Calculated properties

Task: estimate the r2SCAN+rVV10 result for the etch step ClF3(g) → ClF (near the surface, with no covalent bond to it) + F (held as an anion, near the surface but with no covalent bond to it) + F (on the site's own Si), with the surface's Si-Si parted (the first reaction of ClF3 near the Si-Si dimer bond of (*Si)2(*SiCl)SiCl) on Si(100)(2×1) with two Cl atoms per dimer (one on each Si) (simulation cell of 1.18 nm²) (remark: not checked against measurements; the path was followed in a higher electronic state).
Answer: ΔE (separated reactants → product) -0.84 eV

Q: What does r2SCAN+rVV10 give for individual Pb atom on a free-standing 1H-WSe2 membrane with a defect cut from its upper face by removing one W and three Se atoms bonded to it (binding site reached from above the sheet) (remark: this method missed its lab check)?
A: The height above the mid-plane of the sheet is 2.46 Å.

Q: What does PBE0-D3(BJ)/SMD//B3LYP-D4 give for the aqueous-phase hydrolysis of the Si-O linkage by water in the Si(OSiH3)F2-OSiH3 cluster representing SiO2 (A-type (associative) path, +1 explicit H2O, neat water) (remark: this method missed its lab check)?
A: The ΔG of the product complex vs. separated reactants (25 °C) is 22.6 kJ/mol.

Q: What does harmonic transition-state theory on rev-vdW-DF2 give for SiClOCH3(ads) → SiOCH3(ads) + Cl(ads) on HfSi(210) (Si termination, b < c < a setting) (remark: this method missed its lab check on barriers)?
A: The log10 of the forward rate constant in s⁻¹ at 200 °C is 12.2, the log10 of the forward rate constant in s⁻¹ at 300 °C is 12.3, the log10 of the forward rate constant in s⁻¹ at 400 °C is 12.4 and the log10(k_rev/s⁻¹) at 300 °C, per site at unit coverages is 10.2.